rVV10 gives a bromine dopant on a selenium site (site 2 of 4) in GaIn2Se2S (space group P3m1, #156) (substituted fraction x = 1/16) a substitution energy of 0.39 eV.
DFT-r2SCAN gives the (11-20) surface of AlAuNb (space group P63/mmc, #194) (t_film = 8.8 Å) a mean distance to the nearest neighbour of 2.678 Å, a distance between the film's outermost nuclei of 6.876 Å and a shortest distance between two atoms of 2.500 Å.
DFT-r2SCAN predicts that the (110) surface of La2Mg (space group P4/mmm, #123) (t_film = 5.3 Å) has a mean distance to the nearest neighbour of 3.337 Å, a distance between the film's outermost nuclei of 3.080 Å and a shortest distance between two atoms of 3.317 Å.
DFT-r2SCAN predicts that a gold dopant on a palladium site (site 2 of 7) in Pd13Pt3 (space group Amm2, #38) (substituted fraction x = 1/26) has a density of states within about 0.4 eV of the Fermi level of 1.578 states/eV per atom.
SevenNet-0 (machine-learned potential) predicts that Al3Rh8Mn4Si (space group Pm-3m, #221) has a transverse speed of sound in a polycrystal of 2.182 km/s and an elastic Debye temperature of 307.4 K.
TASK gives ordered Mg0.5Cd0.5Te (space group Pmc21, #26) a calculated smallest direct gap of 2.993 eV.
DFT-r2SCAN predicts that N substituting for O (site 3 of 3) in Y2V2O7 (space group C2/m) (1 in 21) has a lattice constant a of 6.735 Å, a lattice constant b of 9.379 Å, a lattice constant c of 5.106 Å, a mean distance from the doped site to its nearest neighbour of 1.681 Å and a change in volume per atom of 0.001 %.
DFT-HSE06 gives the (100) surface of HfZrTa2Si2 (space group I4mm) (7.6 Å film) (remark: doubtful: it includes the strain energy of another functional's geometry) a surface energy of 2.68 J/m2.
DFT (LDA) gives the (100) surface of ScLa2Te2S2 (space group I4/mmm, #139) (t_film = 9.5 Å) (remark: doubtful: it includes the strain energy of another functional's geometry) a surface energy of 0.62 J/m2.
DFT-r2SCAN predicts that Sb substituting for Te (10-fold site) in Tl4PbTe3 (space group I4/mcm) (16.7% Sb) has a lattice constant a of 8.867 Å, a lattice constant c of 13.38 Å, a mean distance from the doped site to its 10 nearest neighbours of 3.526 Å and a change in volume per atom of -1.503 %.
DFT-PBEsol predicts that ordered Hf0.25Zr0.75O2 (space group P422, #89) has a formation energy of -3.50 eV/atom.
DFT-PBEsol gives InAl3As3Sb (space group P3m1) a hole mass (harmonic mean over directions) of 0.179 m_e, a shear modulus (Hill average) of 31.46 GPa, a Young's modulus (Hill average) of 80.72 GPa, an elastic constant C11 of 107.4 GPa and an elastic constant C12 of 42.95 GPa.
SOGGA predicts that Ir3CuAl4 (space group P4/mmm) has a density of states within about 0.4 eV of the Fermi level of 0.209 states/eV per atom.
DFT-r2SCAN predicts that the (001) surface of TiTa6W5 (space group Immm) (13.6 Å film) has a surface energy of 3.02 J/m2.
WC gives the (100) surface of Pd2NiAu3Sn6 (space group C2/m) (10.8 Å film) a calculated band gap of 0.00 eV.
r²SCAN+D3(BJ) gives the (100) surface of YB (space group Cmcm, #63) (t_film = 8.8 Å) a work function of 3.77 eV.